Calculated properties

[rev-vdW-DF2] Q³ α-cristobalite SiO2(101) surface (4.9 SiOH nm⁻²), band of the O-C stretch of CH3 bonded to O (mixed with the Hf-O stretch of O bonded to C and Hf; the highest in wavenumber of 3 such; one mode per cell) at the reacting site before the step O-Hf(OMe)3* + H2O → O-Hf(OH)(OMe)2* + MeOH (earlier: Hf(OMe)4 monomer binds at O-H and loses OMe as MeOH), 1.6 nm² surface cell: mean length of the bonds involved in the stretch = 1.405 Å